Calculated properties

A K atom occupying a Sr lattice site (10-fold site) in SRO (SrRuO<sub>3</sub>) (C222<sub>1</sub>, #20) (1-in-8 replacement) was studied in PBEsol, where its DOS within ~0.4 eV of E<sub>F</sub> equals 0.587 states/eV per atom.